With transition-state theory on ωB97M-V//PBE0-D3(BJ), we obtain for the gas-phase reaction WF5 + SiH4 → WHF4 + SiH3F (remark: not checked against measurements) a base-10 logarithm of the per-molecule reaction rate in s⁻¹ at 200 °C and p(co-reactant) = 100 Pa of -1.7, a base-10 logarithm of the per-molecule reaction rate in s⁻¹ at 300 °C and p(co-reactant) = 100 Pa of -1.0 and a base-10 logarithm of the per-molecule reaction rate in s⁻¹ at 400 °C and p(co-reactant) = 100 Pa of -0.5.
With harmonic transition-state theory on RPBE//rev-vdW-DF2, we obtain for H transfer to the surface, BH₂OC(CH₃)(CHC(CH₃)(O))* → BHOC(CH₃)(CHC(CH₃)(O))* + H*, on Ni(111) (remark: the reactant is unbound in this method, so this means little) a log10 of the rate constant of the forward reaction in s⁻¹ at 200 °C of 13.0, a log10 of the rate constant of the forward reaction in s⁻¹ at 300 °C of 13.1 and a log10 of the rate constant of the forward reaction in s⁻¹ at 400 °C of 13.1.
Calculations on the first transition state in the aqueous cleavage of the Si-O bond of Si(OSiH3)3-OSiH3 (a cluster model of SiO2) by HF2⁻ (3 further explicit waters, etchant at 1 mol/L, associative path; at this point: Si-F forms) with ωB97M-V/SMD//B3LYP-D4 yield a WBI of the Si–O bond to the leaving group of 0.70, an IAO charge on the central Si atom of 1.90 e, an IAO charge q(O) of the leaving atom of -1.01 e and a WBI of the forming Si–F bond of 0.20.
Calculations on the reaction CoCp(CO)2 → Co(C5H5)(CO)* + CO (CoCp(CO)2 = dicarbonyl(cyclopentadienyl)cobalt) on amorphous SiO₂ surface bearing 4.1 OH groups per nm² (1.45 nm² cell) with r2SCAN+rVV10 (remark: one patch of a glass that a learned potential made; the slab has a lower form) yield a Bader charge of the reacting O atom at the transition state of -1.47 e, a Bader charge of the reacting Co atom at the transition state of 0.80 e and a Bader charge of the reacting C atom at the transition state of 1.11 e.
With r2SCAN + T-matrix and Boltzmann transport, we obtain for yttrium replacing silicon (YSi) in zinc-blende Ge₀.₅Si₀.₅ (ordered model, charge +1, Y relaxed off the site, no free-carrier scattering) (remark: this method missed its lab check on dopants that give free carriers; rough, as its electronic state depends on the k-points; the real, disordered material conducts heat much less well; sensitive to a small gap between the defect's levels) a lattice thermal conductivity at room temperature for a defect concentration of 1 × 10¹⁷ cm⁻³ of 126 W/(m·K), a kL (300 K, defect conc. 1e18 cm⁻³) of 116 W/(m·K), a lattice heat conductivity for 1 × 10¹⁹ defects per cubic centimeter at room temperature of 76.5 W/(m·K) and a lattice contribution to the thermal conductivity at room temperature with 1 × 10²⁰ defects per cm³ of 29.9 W/(m·K).
With HSE06-D3//r2SCAN+rVV10, we obtain for TiCp(OMe)3 adsorbed on hydroxylated α-Al2O3(0001), with 15.3 bridging OH per nm² (coverage 0.73 per nm², intact) (remark: not checked against measurements) an adsorption energy (negative if bound) of -1.14 eV.
Calculations on the reaction NH2* + O* → NH* + OH* on Si-terminated CoSi2(111) with harmonic transition-state theory on r2SCAN+rVV10//rev-vdW-DF2 (remark: the same calculation in rev-vdW-DF2 missed its lab check on barriers; a lower minimum lies just before the saddle) yield a 200 °C forward rate constant per site at unit coverages, log10(k/s⁻¹) of 6.0, a 300 °C forward rate constant per site at unit coverages, log10(k/s⁻¹) of 7.5 and a 400 °C forward rate constant per site at unit coverages, log10(k/s⁻¹) of 8.6.
With HSE06 + Boltzmann transport with a constant mean free path, we obtain for CaPtSi (P21/c) (r2SCAN structure, axes b < a < c) (remark: the same calculation in r2SCAN missed its lab check; a component's sign depends on the scattering that is assumed) an ordinary ⟨RH⟩ (295 K, B → 0, orientation average) of 4.35 ×10⁻¹⁰ m³/C.
Calculations on one impact of a neutral 25 eV He atom on bare W(100) (incident along the normal, on a line that passes 0.81 Å from W at the top and 1.67 Å from W 1.5 Å below the top, slab at 0 K, depths below the host's highest atom, negative above it) with r2SCAN molecular dynamics (remark: one trajectory, not a mean) yield a potential energy gained by the system at time 0.4 fs of 0.02 eV, a potential energy gained by the system at time 2.2 fs of 0.08 eV, a potential energy gained by the system at time 4.1 fs of 0.23 eV, a potential energy gained by the system at time 6 fs of 1.15 eV, a potential energy gained by the system at time 8 fs of 10.13 eV and a potential energy gained by the system at time 10.5 fs of 6.20 eV.
With r2SCAN+rVV10, we obtain for a near-interfacial N-vacancy defect in a stack of hexagonal BN on single-layer MoS₂ (5.1 Å into the h-BN from interface 2, at a site bonded to 3 B, Fermi level at the VBM of monolayer MoS2, against N2 molecules) (remark: one site in one model; not converged with the cell's size; not checked against measurements) a ΔEf, charge state +1 of 5.44 eV.
With r²SCAN, we obtain for a Zn atom (bonded to 4 O; 3.68 Å from the defect) at interstitial H (charge -1; as H on metal; nearest metals Zn at 1.7 Å, Zn at 1.7 Å, In at 2.8 Å, Ga at 3.0 Å and Zn at 3.4 Å) in amorphous In-Ga-Zn-O (In:Ga:Zn = 1:1:4) (remark: such values missed their lab check; a learned potential made the glass; usually not the lowest form at this charge) a ⁶⁷Zn quadrupolar coupling constant C_Q of -16.4 MHz and a ηQ of 0.51.
Calculations on orthorhombic Pca2_1 ZrO₂ with Al and Y on 6.25% and 6.25% of the cation sites and compensating V_O on 3.12% of the O sites (stress-free, one quasi-random Zr28Al2Y2O62 cell, single domain, axis 1 the long one and 3 along the polarization as counted from fluorite) with r2SCAN+rVV10 (remark: not checked against measurements; a more distorted form of the stress-free polar phase is lower) yield a 33 component of the piezoelectric stress tensor e of -1.96 C m⁻², a 31 component of the piezoelectric stress tensor e of -1.61 C m⁻², a 32 component of the piezoelectric stress tensor e of -1.63 C m⁻², a 15 component of the piezoelectric stress tensor e of -0.20 C m⁻² and a 24 component of the piezoelectric stress tensor e of 0.78 C m⁻².
With r2SCAN-D4//ωB97X-D3(BJ), we obtain for the gas-phase dissociative ionization e⁻ + NMe2Pr → CH3NCH2CH2CH3 + CH3⁺ + 2 e⁻ (parent molecule: N,N-dimethylpropylamine) a minimum energy thermochemically required for the reaction at 0 K of 13.00 eV.
Calculations on SiI3 adsorbed on Co/Si-terminated CoSi(100) precovered with 7.7 O per nm² (1.17 nm² cell) with r2SCAN+rVV10//rev-vdW-DF2 (remark: the same calculation in rev-vdW-DF2 missed its lab check on clean surfaces; the surface itself rearranges; the layer rearranges into a lower form than its reference; an adsorbed state may be short-lived; the layer has a lower arrangement that the search missed; the slab's lower magnetic state isn't used) yield a ΔΔE_ads vs. clean surface (positive = weaker binding) of 0.02 eV.
With HISS, we obtain for an interstitial N₂ molecule in a-InGaZnO of composition In:Ga:Zn = 1:1:2 (at a site beside a void where it rests at charge 0 as an N2 molecule, with N bonded to no metal, and N bonded to no metal, Fermi level at the conduction band minimum, against N2 gas) (remark: a learned potential made the glass; not checked against measurements; without dispersion; one site in one model; includes a lasting rearrangement of the glass) a ΔEf (charge 0) of 1.00 eV.
Calculations on Pt on Si's site next to interstitial C in diamond cubic Si (Fd-3m) (charge -1, spin 1/2, about Cs symmetry, nucleus: Si with 4 Si at 2.30 to 2.36 Å, 3.36 Å from the atom with the most spin, mean of 2 alike) with HSE06 (remark: the isotropic part lacks core polarization) yield a smallest-magnitude principal value of the ²⁹Si hyperfine tensor of -21.6 MHz, an intermediate-magnitude principal value of the ²⁹Si hyperfine tensor of -22.1 MHz and a ²⁹Si HF tensor principal value Aii (largest in magnitude) of -32.3 MHz.
With r2SCAN+rVV10, we obtain for initially bare InP(110), after adsorbing 4.1 F per nm² (1.47 nm² cell) (remark: a rebuilt layer, which a real surface needn't reach; from a provisional projection) an average ICOHP per intact P–In backbond prior to modification, for raised surface P coordinated to 4 added F of -5.07 eV and a ⟨ICOHP⟩ of intact P–In back bonds after modification (lifted surface P carrying 4 added F) of -3.72 eV.
Calculations on one Ne atom on free-standing monolayer h-BN with a triangular nine-atom hole (six B and three N) whose 9 rim atoms each carry one H with rev-vdW-DF2 on r2SCAN+rVV10 geometries (remark: r2SCAN+rVV10 missed its lab check on the few such cases measured; partly strain, at r2SCAN+rVV10's lattice constant) yield an energy difference between the permeation transition state and the physisorbed state of 0.043 eV.
Calculations on the intermediate in the aqueous cleavage of the Si-Cl bond of SiH(SiH3)2-Cl (a cluster model of silicon after a halogen's etch) by water (3 further explicit waters, in pure water, associative path; at this point: adduct) with ωB97M-V/SMD//B3LYP-D4 yield a WBI of the Si–Cl bond to the leaving group of 0.41, an IAO charge on the central Si atom of 0.52 e, an IAO charge q(Cl) of the leaving atom of -0.64 e and a Wiberg bond index of the newly formed Si–O bond of 0.40.
Calculations on AsNiRh (P4/nmm) (r2SCAN structure) with PBEsol + Boltzmann transport with a constant mean free path (remark: the same calculation in r2SCAN missed its lab check) yield an initial slope dρ_H/dB of the ordinary Hall resistivity for B ∥ a at 295 K (negative if electron-like) of -3.99 ×10⁻¹⁰ m³/C, a low-field ordinary Hall coefficient RH at 295 K for B ∥ c of 1.04 ×10⁻¹⁰ m³/C and an ordinary ⟨RH⟩ (295 K, B → 0, orientation average) of -2.31 ×10⁻¹⁰ m³/C.
With ωB97M-V//ωB97X-D3(BJ), we obtain for the gas-phase dissociation i-C4H10⁺ → iPr⁺ + CH3 (parent molecule: isobutane) (remark: not checked against measurements) a dissociation energy D_0 of 0.70 eV.
Calculations on a vacancy of B in free-standing monolayer h-BN with r2SCAN+rVV10 (remark: such values missed their lab check) yield an acceptor ionization energy (0/−) of 1.72 eV, a charge-state transition energy E(0/-1) on the absolute vacuum scale of -4.32 eV, a trap level Et − Ev (−/2−) of 5.56 eV and a charge-state transition energy E(-1/-2) on the absolute vacuum scale of -0.48 eV.
With HSE06, we obtain for C₂NiSc (P4/nmm) (r2SCAN structure) a ballistic conductance per unit area across the (001) plane of 0.540 ×10¹⁵ S/m², a ballistic conductance per unit area across the (100) plane of 0.511 ×10¹⁵ S/m², a ballistic conductance per unit area across the (110) plane of 0.542 ×10¹⁵ S/m², a ballistic conductance per unit area across the (101) plane of 0.524 ×10¹⁵ S/m² and a ballistic conductance per unit area across the (111) plane of 0.541 ×10¹⁵ S/m².
With r2SCAN-D4//ωB97X-D3(BJ), we obtain for the gas-phase dissociation SiMe2I → SiMe2 + I (remark: not checked against measurements) a bond cleavage energy at 0 K of 2.68 eV.